With HSE, we obtain for orthorhombic Sc2HfPd3Ge3 (110) [Amm2] (t_film = 7.3 Å) (remark: doubtful: it includes the strain energy of another functional's geometry) a surface formation energy of 1.85 J m⁻².
With r²SCAN, we obtain for Pt4Ag [I4/m] a volume of 15.6 Å³ per atom.
Calculations on a S-for-As substitution in rock-salt InAs (site fraction 1/16) with r2SCAN+SOC yield a ΔE_sub of -1.41 eV.
Calculations on a neutral Te vacancy (site 2 of 3) in monoclinic In4GaTe3Se2 [Cm] (supercell size: 30 atoms) with vdW-DF-cx yield a mean density of states in a window of roughly ±0.4 eV centred on EF of 0.351 states/eV per atom.
Calculations on a Sb-for-Te substitution (site 1 of 2) in monoclinic Li2In2STe3 [C2] (site fraction 1/12) with HSE (remark: doubtful: it includes the strain energy of another functional's geometry) yield a ΔE_sub of 1.64 eV.
Calculations on monoclinic InAlSe2 [C2/m] with r²SCAN yield a density of 4.247 g/cm^3, an avg. NN distance rNN of 2.500 angstrom, a cell length a of 11.15 angstrom, a b of 5.997 angstrom, a cell length c of 7.021 angstrom and a cell angle beta (conventional cell) of 93.09 °.
With GGA-PBEsol, we obtain for Br substituting for S (site 7 of 8) in MgZn3S4 [P3m1] (1 in 24) (remark: doubtful) a net spin magnetization integrated over the cell of 0.338 Bohr magnetons and a maximum local spin moment of 0.011 Bohr magnetons.
With MS0, we obtain for monoclinic MgSe2 (010) [C2/m] (t_film = 8.9 Å) an ionization potential (IP) of 5.49 eV.
Calculations on trigonal YScSb2 [P-3m1] with optB86b-vdW (remark: doubtful) yield a mean density of states in a window of roughly ±0.4 eV centred on EF of 0.240 states/eV per atom.
With HSE, we obtain for monoclinic CsZnBr3 [C2/m] a volume of 38.6 Å³ per atom.
With GGA-PBEsol, we obtain for a N-for-O substitution (site 3 of 4) in orthorhombic La3FeO6 [Cmc2_1] (4.17% N doping) a cell length a of 9.334 angstrom, a b of 11.71 angstrom, a cell length c of 5.649 angstrom, an avg. dopant–NN distance of 1.735 angstrom and a relative change in volume per atom of 0.128 %.
With SevenNet-l3i5 (machine-learned potential), we obtain for orthorhombic Zn3TeSe2 [I2_12_12_1] a volume of 23.2 Å³ per atom.
With r²SCAN, we obtain for a Sr-for-Na substitution in cubic NaCrF6 [Fm-3m] (site fraction 1/4) a cell length a of 8.270 angstrom, a mean distance between the dopant and its 6 nearest neighbours of 2.334 angstrom and a relative change in volume per atom of 7.885 %.
With HLE17, we obtain for triclinic Au2GeBi2 (110) [P-1] (t_film = 7.7 Å) a WF of 4.71 eV.
With r²SCAN, we obtain for a Si-for-Sn substitution in rhombohedral Au3In3Sn [R-3] (site fraction 1/4) a cell length a of 8.121 angstrom, a cell length c of 17.39 angstrom, a mean distance between the dopant and its 6 nearest neighbours of 2.601 angstrom and a relative change in volume per atom of -2.210 %.
With r²SCAN, we obtain for orthorhombic TiV2Ir [Ama2] a calculated band gap of 0.00 eV.